Calculated properties

Crystal & Symmetry & Case & Functional & Remark & Result \\
\hline
Sc4Zr2Cu8Be12Zn3 & C2/m & (010) surface & DFT (r2SCAN) & - & surface energy 2.02 J/m2 \\
ZrAu & P4mm & (102) surface & DFT (r2SCAN) & - & surface energy 1.65 J/m2 \\
GaInO$_3$ & R3c & - & DFT (r2SCAN) & - & static dielectric constant 14.1 \\
Bi$_5$LaSb$_2$S$_{12}$ & P2$_1$/m & - & r²SCAN+rVV10 & - & density 6.03 g/cm³; energy above competing phases 18 meV/atom; cohesive energy 3.64 eV/atom \\
Li2Mo3Se4 & R-3 & - & DFT (r2SCAN) & - & volume 18.9 Å³/atom \\
Zn$_2$P$_2$S$_6$ (zinc phosphorus trisulfide) & C2/c & - & hybrid DFT (HSE06) & - & calculated least direct gap 3.74 eV \\
In$_{14}$Ge$_6$TeS$_{28}$ & P-1 & - & DFT (r2SCAN) & - & magnetic moment 0.00 μB/atom \\
BeGeTeO6 & P4_2nm & - & r²SCAN+rVV10 & - & density-of-states mass of the electrons 0.36 mₑ; density-of-states mass of the holes 1.31 mₑ; electrons' least distance to the next band, among the states near their edge 1.38 eV; electron mass in the lightest direction 0.34 mₑ; electron mass in the heaviest direction 0.39 mₑ; distance from the electrons' edge to the other spin's 0.00 eV \\
Ba2La3As3S2 & I4/mmm & face: (0 0 1) & r²SCAN+rVV10 & - & mean surface energy of the equilibrium shape 0.53 J/m²; share of the equilibrium shape on its main form of face 56 %; flatness of the equilibrium shape 1.54; elongation of the equilibrium shape 1; formation energy of a 5 nm particle -1.896 eV per atom; share of the equilibrium shape on {001} 43 % \\
AlTbCaTe$_4$ & Pnma & (101) facet & r²SCAN+rVV10 & - & surface energy 0.51 J/m2 \\
ThAs$_2$ (thorium diarsenide) & Pnma & (210) facet & RPBE & on (210), N next to Th, H to As and Th & barrier to splitting gaseous NH3 in RPBE 0.12 eV; barrier to splitting adsorbed NH3 in RPBE 0.88 eV; transition-state energy for splitting NH3 in RPBE 0.12 eV \\
Ca$_2$SrP$_2$ & P-3m1 & - & LAK & - & calculated least direct gap 2.53 eV; calculated band gap with spin-orbit coupling 2.28 eV \\
Ba2ScWO6 & Fm-3m & - & DFT (r2SCAN) & the magnetic order is undecided & largest atomic moment 0.20 μB; magnetisation 0.00 T; size of the spin polarisation at Fermi level 0.00 %; lead of parallel spins over the best other order -6 meV per magnetic atom \\
Rh$_{31}$OsGe$_{16}$ & Pm & - & DFT (r2SCAN) & - & formation energy -0.44 eV/atom \\
AuPt$_3$Sb$_8$ & R-3 & - & r²SCAN+rVV10 & - & magnetic moment 0.00 μB/atom \\
Sn$_{16}$MoGe$_{15}$Si$_{31}$As & P1 & - & DFT (r2SCAN) & - & bulk modulus 72 GPa \\